First-principles data

r2SCAN+rVV10 predicts that AuBi2Ca3Sn3 (space group #189) has a resistivity times mean free path along worst axis of 28.7 ×10⁻¹⁶ Ω m².